Calculated properties

| Crystal | Space group | System | Functional | Remark | Result |
|---|---|---|---|---|---|
| ScBiSe₃ | #11 | T = 600 K | r2SCAN+rVV10 | - | a-axis lattice thermal conductivity 0.83 W/m·K; lattice thermal conductivity along [010] 1.4 W/m·K; κ_ph ∥ c 0.72 W/m·K |
| PtCaTeO₆ | #149 | T = 600 K | r²SCAN | - | a-axis lattice thermal conductivity 8.9 W/m·K; lattice thermal conductivity along [010] 8.9 W/m·K; κ_ph ∥ c 2.7 W/m·K |
| Sr2TiIrO6 | C2/m | at 600 K | r²SCAN | metallic, and in good metals electrons carry most of the heat; the lattice part leaves out scattering by electrons, so may be too high | phononic part of the thermal conductivity 2.3 W/m·K; isotopically pure κ_ph 2.3 W/m·K; lattice thermal conductivity at a crystallite size of 100 nm 2.2 W/m·K; lattice thermal diffusivity (D_lat) 0.72 mm²/s; isochoric heat capacity Cv 3.23 MJ/(m³ K); heat-capacity-weighted anharmonic linewidth-to-frequency ratio in percent 6.8 |
| Co₂Ba₂ClF₇ | #11 | T = 300 K | r2SCAN+U | - | a-axis lattice thermal conductivity 0.92 W/m·K; lattice thermal conductivity along [010] 1.6 W/m·K; κ_ph ∥ c 1.0 W/m·K |
| MnMgAg₂O₄ | #10 | T = 600 K | r2SCAN+U | - | phononic part of the thermal conductivity 11 W/m·K; isotopically pure κ_ph 11 W/m·K; lattice thermal conductivity at a crystallite size of 100 nm 8.0 W/m·K; lattice thermal diffusivity (D_lat) 3.4 mm²/s; isochoric heat capacity Cv 3.25 MJ/(m³ K); heat-capacity-weighted anharmonic linewidth-to-frequency ratio in percent 2.1 |
| ZnSr₂As₂ | #72 | T = 300 K | r2SCAN+rVV10 | - | a-axis lattice thermal conductivity 2.2 W/m·K; lattice thermal conductivity along [010] 1.9 W/m·K; κ_ph ∥ c 2.5 W/m·K |
| PtMn₂S₆ | #12 | T = 300 K | r2SCAN+rVV10 | - | a-axis lattice thermal conductivity 16 W/m·K; lattice thermal conductivity along [010] 68 W/m·K; κ_ph ∥ c 12 W/m·K |
| Ca2RhSbO6 | P21/c | at 300 K | r²SCAN | - | a-axis lattice thermal conductivity 6.8 W/m·K; lattice thermal conductivity along [010] 7.1 W/m·K; κ_ph ∥ c 6.3 W/m·K |
| AlSrGeH | #156 | T = 300 K | r²SCAN | - | a-axis lattice thermal conductivity 9.9 W/m·K; lattice thermal conductivity along [010] 9.9 W/m·K; κ_ph ∥ c 6.8 W/m·K |
| Bi₂Ni₄Zr₂HfSb₂ | #121 | T = 600 K | r²SCAN | - | phononic part of the thermal conductivity 3.0 W/m·K; isotopically pure κ_ph 3.0 W/m·K; lattice thermal conductivity at a crystallite size of 100 nm 2.0 W/m·K; lattice thermal diffusivity (D_lat) 1.5 mm²/s; isochoric heat capacity Cv 1.97 MJ/(m³ K); heat-capacity-weighted anharmonic linewidth-to-frequency ratio in percent 1.6 |
| LiMnVO4 | Cmcm | at 300 K | r2SCAN+U | - | a-axis lattice thermal conductivity 6.0 W/m·K; lattice thermal conductivity along [010] 5.5 W/m·K; κ_ph ∥ c 7.0 W/m·K |
| Pt₂GeO₆ | #12 | T = 600 K | r2SCAN+rVV10 | - | a-axis lattice thermal conductivity 17 W/m·K; lattice thermal conductivity along [010] 45 W/m·K; κ_ph ∥ c 14 W/m·K |
| Ba₃Si₆O₉N₄ | #143 | T = 600 K | r²SCAN | - | phononic part of the thermal conductivity 2.1 W/m·K; isotopically pure κ_ph 2.1 W/m·K; lattice thermal conductivity at a crystallite size of 100 nm 1.7 W/m·K; lattice thermal diffusivity (D_lat) 0.81 mm²/s; isochoric heat capacity Cv 2.55 MJ/(m³ K); heat-capacity-weighted anharmonic linewidth-to-frequency ratio in percent 3.2 |
| Sr3Ga2As4 | C2/c | at 300 K | r2SCAN+rVV10 | - | phononic part of the thermal conductivity 1.8 W/m·K; isotopically pure κ_ph 1.8 W/m·K; lattice thermal conductivity at a crystallite size of 100 nm 1.3 W/m·K; lattice thermal diffusivity (D_lat) 1.2 mm²/s; isochoric heat capacity Cv 1.49 MJ/(m³ K); heat-capacity-weighted anharmonic linewidth-to-frequency ratio in percent 1.7 |
| NbNaSeS | #186 | T = 300 K | r²SCAN | - | phononic part of the thermal conductivity 10 W/m·K; isotopically pure κ_ph 11 W/m·K; lattice thermal conductivity at a crystallite size of 100 nm 6.8 W/m·K; lattice thermal diffusivity (D_lat) 5.2 mm²/s; isochoric heat capacity Cv 1.97 MJ/(m³ K); heat-capacity-weighted anharmonic linewidth-to-frequency ratio in percent 0.83 |
| Ge₂TeS | #11 | T = 300 K | r²SCAN | - | a-axis lattice thermal conductivity 1.3 W/m·K; lattice thermal conductivity along [010] 1.7 W/m·K; κ_ph ∥ c 0.47 W/m·K |